1. MgZnIn4O8 in F-43m: r2SCAN cell volume per atom 12.8 Å3/atom
2. Mg2ZnO3 in C2/m, (001)-plane biaxial strain: -0.75%: PBE cell volume per atom 9.7 Å3/atom